Calculated properties

[PBE0-D3(BJ)//ωB97X-D3(BJ)] gas-phase ligand exchange Rh(EtCp)(CO)2 + Al(CH3)3 → Rh(CH3)(CO)2 + Al(EtCp)(CH3)2 (remark: not checked against measurements; one step's saddle wasn't found in DFT): transition-state enthalpy at 298 K (relative to the separated reactants, singlet path, step 1 of 2) = 79.5 kJ/mol
[HSE06 ΔSCF on r2SCAN+rVV10 geometries] pristine (-111) facet of m-ZrO2, C atom (bonded to O and 2 C, and to O of the surface) of intact adsorbed acetone, at a coverage of 0.75/nm² (remark: its lab check passed, but had no case like this; a bond of the surface opens): core-level C 1s binding energy (from the vacuum level of the adsorbate-free surface, calibrated to one measured line) = 292.67 eV
[rev-vdW-DF2//r2SCAN+rVV10] GaF3(01-12) at its fivefold site, reaction Ga(py)* + 3 F* → Ga vacancy + GaF3(py)(g) (py = pyridine) at a top Ga atom (originally bonded to 5 F), 2.01 nm² cell (remark: not checked against measurements): desorption energy of the etch product = 4.09 eV
[r2SCAN+rVV10] hydroxylated α-Al2O3(0001), with 15.3 bridging OH per nm², reaction O-H* + AsCl3 → O-AsCl2* + HCl (first ligand exchange), 1.37 nm² cell (remark: this method missed its lab check on barriers): activation barrier (from the adsorbed state) = 0.42 eV, transition-state energy (relative to the separated reactants) = -0.40 eV, reverse barrier (from the adsorbed products) = 0.49 eV, overall barrier (largest rise from any state to a later one, desorption included) = 0.58 eV
[ωB97X-D3(BJ)] the gas-phase protolysis MoBr4 + (CH3)2NNH2 → Mo(CH3N(CH3)NH)Br3 + HBr: activation entropy at 298 K and 1 bar (from separated reactants, triplet path) = -180.9 J/(mol K), zero-point contribution to the activation enthalpy (from separated reactants, triplet path) = -6.6 kJ/mol
[PBEsol] (101) surface of α-cristobalite SiO2 with 4.9 Q³ silanols/nm², band of the O-H stretch of hydrogen-bonded OH bonded to Si (one mode per cell) at the reacting site after the step O-Ru(C5H5)* + H2O + H2O → O-Ru(OH)* + CpH + H2O (earlier: RuCp2 binds at O-H and loses Cp as CpH), computational cell 1.6 nm² in area (remark: such values missed their lab check in r2SCAN+rVV10; the product may have lower forms): harmonic wavenumber = 2898 cm-1
[HSE06-D3(BJ)//r2SCAN+rVV10] otherwise clean Si0.5Ge0.5(001)(2×1) of an unrelaxed epilayer lattice-locked to silicon, −2.0% biaxial strain, reaction BCl2* → BCl* + Cl* (decomposition of an adsorbed fragment; the group's Cl moves to a surface Si atom that is two bonds from its site, and its B atom bonds to a surface Ge atom that is two bonds from its site) at the two atoms of one dimer (Si-BCl2 and Si-Cl), slab model with a 2.36 nm² lateral cell (remark: r2SCAN+rVV10 missed its lab check on barriers; a state with two lone dangling bonds may have a lower, spin-polarized form; may be too high, as neighbouring dimers tilt alike at a saddle; one random arrangement of the alloy; the saddle covers only part of the step): activation barrier = 0.91 eV
[PBEsol ΔSCF on HSE06 geometries] Al2O3 on In3GaZn2O8 (both amorphous), O atom (bonded to 3 Al at 1.76 to 1.79 Å; 1.4 Å into the amorphous Al2O3 from the interface) in a stack (remark: atoms' shifts narrowly missed their lab check; one small model of the interface): core-level O 1s binding-energy shift (relative to the mean line inside the amorphous Al2O3) = 0.62 eV, initial-state part of the O 1s shift (relative to the mean line inside the amorphous Al2O3) = 0.53 eV, final-state (screening) part of the O 1s shift (relative to the mean line inside the amorphous Al2O3) = 0.09 eV
[r2SCAN+rVV10] Mn substituting for Al at the coincidence interface of NiAl(110) with two sheets of graphene, substituting on the most open Al site, one solute atom per 1.04 nm², matched at 9:20 surface cells, rotated by 30°, graphene strained by 0.8% and -1.2% (remark: not checked against measurements; an idealized interface, with no sites tried inside the graphene): segregation energy from a substitutional site in bulk NiAl (negative if bound) = 0.06 eV
[HISS] interstitial In near the interface of amorphous Al2O3 on amorphous InGaZn4O7, 1.6 Å into the amorphous InGaZn4O7 from interface 2, bonded to 5 O at charge +3, bonded to 4 O + 1 Zn at charge +1 (remark: one site in one model; a metastable level in HSE06; the glass itself may hold the carrier; includes a wider rearrangement of the stack; the defect moves or rebonds away from this site; not converged with the cell's size; the same calculation in HSE06 missed its lab check): transition level above valence band of amorphous InGaZn4O7 (+2/+1) = 2.80 eV
[r2SCAN+rVV10 + transition-state theory with a kT/h prefactor] undercoordinated As with two Ga neighbours and one As neighbour near the Al2O3/GaAs(001) interface with an As-terminated GaAs, 1.2 Å into the GaAs from interface 1, the upper As-terminated (001) face of GaAs against Al2O3, total charge 0, reaction: As• + H2O → As-OH + H (remark: one path at one site in one model; the released atom ends up bonded, not free; not checked against measurements): log10 of the zero-point-corrected forward rate per second (at 125 °C) = 4.4, log10 of the zero-point-corrected forward rate per second (at 400 °C) = 8.1, log10 of the zero-point-corrected reverse rate per second (at 125 °C) = 1.8, log10 of the zero-point-corrected reverse rate per second (at 400 °C) = 6.6
[r2SCAN-D4//ωB97X-D3(BJ)] gas-phase ligand exchange Ni(dmap)2 + Si2H6 → NiH(dmap) + CH3N(CH3)CH2CH(CH3)OSiH2SiH3, dmap: 1-dimethylamino-2-propoxide (remark: not checked against measurements): reaction enthalpy at 298 K = 98.9 kJ/mol